1. the gas-phase dissociation Htriaz → triaz + H, parent molecule: 1,3-diisopropyltriazene, triaz: the neutral radical of the 1,3-diisopropyltriazenido ligand: ωB97M-V//ωB97X-D3(BJ) (remark: not checked against measurements) 0 K bond dissociation energy 3.92 eV
2. amorphous In2O3 (a-In2O3), In atom (neighbours O at 2.04, 2.05, 2.07 and 2.14 Å; nearest metal In at 3.38 Å; 2.38 Å from the defect) at an O vacancy (charge +1; the missing O was bonded to 4 In; nearest metals In at 2.0 Å, In at 2.3 Å, In at 2.4 Å, In at 2.8 Å and In at 4.0 Å): r2SCAN (remark: a learned potential made the glass; it may ionize in a larger cell; this form is never the stable one in HSE06) Ns↑ − Ns↓ in the atom's PAW sphere 0.003 electrons, p spin population ρp inside the atom's PAW sphere 0.001 electrons, on-site d spin population (PAW sphere) 0.003 electrons
3. non-crystalline TiO2, one He atom, at the bottleneck of one simulation cell, within a ring of 5 Ti and 5 O, centered 1.63 Å from the nearest atom of the unperturbed glass, shortest contact He···O 2.17 Å: transition-state theory on r²SCAN+rVV10 (remark: not checked against measurements; a learned potential made the glass; bonds of the glass change; uncertain by an order of magnitude or more; a real film may be far more permeable) log₁₀[P/(mol m⁻¹ s⁻¹ Pa⁻¹)] (that cell, dilute gas, 25 °C) -29.7, log₁₀[P/(mol m⁻¹ s⁻¹ Pa⁻¹)] (that cell, dilute gas, 200 °C) -23.6, log₁₀[P/(mol m⁻¹ s⁻¹ Pa⁻¹)] (that cell, dilute gas, 400 °C) -20.6
4. amorphous SiO2 surface bearing 4.1 OH groups per nm², MoO2Cl2 adsorbed on a full inhibitor layer of trimethoxy(propyl)silane (bound by Si(nPr)(OMe)3 + H* → SiC5H13O2* + CH4O; 2.8 per nm²), less one molecule per cell,, in-plane cell area 1.45 nm²: rev-vdW-DF2//r²SCAN+rVV10 (remark: not checked against measurements; one patch of a glass that a learned potential made; the slab has a lower form) molecular adsorption energy (negative if bound) -0.66 eV
5. fcc Cu(110) with a H coverage of 8.3 atoms/nm², randomly deposited and annealed, ensemble average over 2 supercells, each 108 Å² in surface area: r2SCAN (remark: not checked against measurements; the samples are probably one ordered structure) fraction of reflected electrons with conserved in-plane wavevector 0.31, electron interband reflection coefficient 0.00
6. indium gallium zinc oxide in R3m, no. 160, fluorine interstitial (F_i), orientationally averaged, ordered configuration, 1×10²⁰ cm⁻³ defects in the -1 charge state, without scattering by free carriers: PBEsol (partly with r²SCAN force constants) + T-matrix and Boltzmann transport (remark: the same calculation in r2SCAN missed its lab check on dopants that give free carriers; the defect's scattering is probably a little low; the real, disordered material conducts heat much less well; probably a little high, from the phonon mesh) κL reduction at 300 K 14 %, additional thermal resistivity at 300 K 7.3 m K/kW
7. a-SiCN:H with 39 at.% H (modeled as Si36N22C28H54), reaction Si-CH3 + NH3 → Si-NH2 + CH4 of one molecule with one Si-CH3 bond, representative scissile bond of 1.87 Å, attacked Si center bearing 2 N and 2 C, departing C bearing 3 H and 1 Si, angled 110°, 111° and 113° from that bond: transition-state theory on r²SCAN+rVV10 (remark: not checked against measurements; the glass is a bond-switching model; no tunnelling or back reaction) log₁₀ A (pre-exponential factor A in s⁻¹, with zero-point correction, 25 °C) 15.1, log10 of the rate constant in s⁻¹ from the pre-reaction complex at 400 °C 0.6, lg r at 400 °C (reaction frequency r per bond in s⁻¹, gas uptake equilibrated at 1 bar) -9.8, log₁₀ A (pre-exponential factor A in s⁻¹, with zero-point correction, 400 °C) 13.8, log10 of the rate constant in s⁻¹ from the pre-reaction complex at 900 °C 5.9, lg r at 900 °C (reaction frequency r per bond in s⁻¹, gas uptake equilibrated at 1 bar) -3.2
8. a 3-atom W cluster on a free monolayer of MoS2, with one top S in 16 missing, lowest form found, unreacted with the surface: r²SCAN+rVV10 (remark: this method missed its lab check; rests on an intact structure that is metastable against reacting with the surface; the flat form isn't level) excess energy per atom relative to the bulk metal 3.30 eV, cluster binding energy per atom with respect to atoms in vacuum (> 0 if bound) 5.05 eV
9. reaction GaFI2(g) → GaI2(g) + F(g): r²SCAN-D4//ωB97X-D3(BJ) (remark: not checked against measurements) 0 K bond dissociation energy 4.98 eV
10. K_i in amorphous In2O3, charge state +1, averaged over cells: HSE06 on r²SCAN geometries (remark: not checked against measurements; a learned potential made the glass) barrier for 10 Å migration out of its deepest site 2.95 eV
11. NH3 on β-Si3N4(0001) with 6.0 H atoms bonded to surface Si and 6.0 NH groups per nm², non-dissociative adsorption, θ = 0.67 nm⁻²: r²SCAN+rVV10 surface preparation energy (distortion to the adsorption geometry) 0.03 eV, adsorbate distortion energy 0.00 eV, adsorbate-surface interaction energy E_int at the adsorbed geometry -0.38 eV, non-local van der Waals contribution to the adsorption energy -0.10 eV, zero-point vibrational energy difference upon adsorption 0.04 eV, harmonic wavenumber of the highest-frequency adsorbate mode 3572 cm-1
12. perovskite phase of LaLuO3, film with -3% equibiaxial strain in the (001) plane, P21/m symmetry, axes apc ≤ bpc, monodomain, cell fully clamped, 0 K: PBEsol (remark: not checked against measurements) average total (electronic + ionic) dielectric constant 32.9, through-thickness static relative permittivity 37.3, static relative permittivity along the a axis 22.1, static permittivity in the b direction 39.4, static εr along c 37.2
13. the gas-phase dissociative electron attachment e⁻ + SnH3Cl → SnH2Cl⁻ + H: r²SCAN-D4//ωB97X-D3(BJ) (remark: not checked against measurements) thermochemical threshold at 0 K 0.54 eV
14. clean (110) surface of RuAl, F atom (in CF; bonded to C) of reacted CF2 (split into CF (on Ru) and F (on Al)), surface concentration Γ = 1.00 nm⁻²: PBEsol ΔSCF on r²SCAN+rVV10 geometries (remark: its lab check passed, but had no case like this; other products may be lower) fluorine 1s electron binding energy below the Fermi level after calibration against a single experimental peak 685.95 eV
15. ALD surface step Rh(CH2CHCH2)3* + O* → Rh(CH2CHCH2)2(CH2CHCH)* + OH* on Rh(111) with 10.2 nm⁻² of preadsorbed O, slab cell with a surface area of 1.57 nm²: r²SCAN+rVV10//rev-vdW-DF2 (remark: the same calculation in rev-vdW-DF2 missed its lab check on clean surfaces' barriers; the slab's lower magnetic state isn't used) activation energy relative to the separately adsorbed reactants 1.73 eV
16. the reaction cyclo[C(CHCH3)CHCHCHCH]* + O* → cyclo[C(CHCH2)CHCHCHCH]* + OH* on Ir(111): r²SCAN+rVV10//rev-vdW-DF2 (remark: the same calculation in rev-vdW-DF2 missed its lab check; a lower path, on which other bonds change too, may exist) activation energy relative to the separately adsorbed reactants 1.71 eV
17. single gas-phase pair of neutral P and Xe atoms, lowest state identified, atoms colliding head-on, vs. initial relative kinetic energy: scalar-relativistic LDA (remark: not checked against measurements) distance of closest approach at 1000 eV 0.574 Å, distance of closest approach at 3000 eV 0.385 Å
18. ion-pair production in the gas phase (e + GeH(SiH3) → Ge(SiH3)⁺ + H⁻ + e): ωB97M-V//ωB97X-D3(BJ) (remark: not checked against measurements) thermochemical threshold at 0 K 9.55 eV
19. monoclinic (P21/c) HfO2 with In on 6.25% of the cation sites and Nb on 6.25% of the cation sites, stress-free, one quasi-random Hf28In2Nb2O64 cell: HSE06 (remark: not checked against measurements) smallest of the three pseudocubic lattice parameters 5.122 Å, median of the three pseudocubic lattice parameters 5.167 Å, largest pseudocubic lattice parameter 5.304 Å
20. GeH2⁻ formation by electron attachment to gas-phase GeH3 with loss of a neutral hydrogen atom: r²SCAN-D4//ωB97X-D3(BJ) (remark: not checked against measurements) thermochemical threshold at 0 K 1.31 eV
21. the second transition state in the aqueous cleavage of the Sn-O bond of Sn(CH3)(OH)2-OSn(OH)2CH3 (a cluster model of a tin-oxo resist) by H2SO4, 3 further explicit waters, etchant at 1 mol/L, its parts already together, a path on which the metal first binds the new group; at this point: Sn-O breaks: B3LYP-D4/C-PCM Sn–O_LG distance (LG: leaving group) 3.030 Å, imaginary frequency magnitude 65 cm-1
22. HfCl4 adsorbed on fluorinated bixbyite Y2O3(111), with 3.1 bridging F per nm², coverage 0.52 per nm², intact: r²SCAN+rVV10 (remark: partly dissociated, with a bond stretched by over 18%) adsorbate net charge from Bader analysis -0.33 e, adsorption-induced change in vacuum level, ΔE_vac 1.09 eV
23. wurtzite AlN with La on 16.7% of the cation sites, (0001) film at -2% biaxial strain, one quasi-random Al40La8N48 cell: PBEsol (remark: the same calculation in r2SCAN+rVV10 missed its lab check) optical dielectric constant normal to the c-axis 5.65, high-frequency dielectric constant parallel to the c axis 5.83
24. polar o-phase of HfO2 (Pca2_1) with Si substituting 3.12% of the cations and 3.12% of the O sites left vacant without charge compensation, stress-free, one Hf31SiO62 SQS, monodomain, 1 = long axis, 3 = polarization direction with fluorite as the nonpolar reference: HSE06 (remark: not checked against measurements) C11 352 GPa, C22 394 GPa, C33 386 GPa, C23 129 GPa, C13 99 GPa, C12 132 GPa
25. an SnS-type monolayer of SnSe, at +1% biaxial strain, relaxed from a polar start: HSE06 on r²SCAN+rVV10 geometries (remark: not checked against measurements) calculated VBM–CBM gap 1.7 eV
26. aluminum nitride in P6_3mc, no. 186, hexagonal wurtzite, shear plane (0001), shear direction [2-1-10], cell otherwise free to deform: r2SCAN shear stress based on instantaneous area at a shear strain γ of 1.4% 1.74 GPa, shear stress based on instantaneous area at a shear strain γ of 3.5% 4.31 GPa, shear stress based on instantaneous area at a shear strain γ of 7% 8.40 GPa, shear stress based on instantaneous area at a shear strain γ of 10.5% 12.1 GPa, shear stress based on instantaneous area at a shear strain γ of 14% 15.2 GPa, shear stress based on instantaneous area at a shear strain γ of 17.5% 17.7 GPa
27. non-crystalline ZrSiO4, reaction Si-O + H2O → Si-OH + H-O of one molecule with one Si-O bond, one scissile bond of 1.62 Å chosen for a low-energy product, 4 O around the attacked Si, 1 Si and 2 Zr around the leaving O at 90° and 171° to the scissile bond: rev-vdW-DF2 on r²SCAN+rVV10 geometries (remark: the same calculation in r2SCAN+rVV10 missed its lab check on reaction energies; a learned potential made the glass; other bonds change too; the search is unsure in glasses with a metal; the attacked bond doesn't fully break) reaction energy ΔE referenced to the isolated molecule and the bare glass, negative if favorable -0.82 eV
28. gaseous HfH2: PBE0-D3(BJ) E(triplet) − E(singlet) 13.6 kJ/mol
29. gas-phase dissociative electron attachment e⁻ + Mo(cod)(CO)2 → Mo(cod)(CO)⁻ + CO, cod: 1,5-cyclooctadiene: PBE0-D3(BJ)//ωB97X-D3(BJ) (remark: not checked against measurements) thermochemical threshold at 0 K 1.16 eV
30. the first transition state in the aqueous cleavage of the Si-O bond of Si(OH)3-OAl(OH)2(H2O) (a cluster model of a silicate of Al) by OH⁻, 3 further explicit waters, etchant at 1 mol/L, associative path; at this point: Si-O forms and 2 H transfers: B3LYP-D4/C-PCM Si–O_LG distance (LG: leaving group) 1.690 Å, imaginary frequency magnitude 240 cm-1, length of the partially formed Si-O bond 1.841 Å, angle between the incoming and leaving groups at the reaction center 91 °
31. gaseous trimethoxy(phenyl)silane (SiPh(OMe)3), C atom (bonded to H and 2 C; C-C 1.39 Å; the lower in binding energy of 2 such; one of 2 alike), isolated molecule: r²SCAN+rVV10 C–H bond length 1.08 Å
32. the gas-phase dissociative electron attachment e⁻ + RhCp(CO)(CNMe) → RhCp(CO)⁻ + CNMe, CNMe: methyl isocyanide: B2GP-PLYP-D3(BJ)//ωB97X-D3(BJ) (remark: not checked against measurements) thermochemical threshold at 0 K 0.94 eV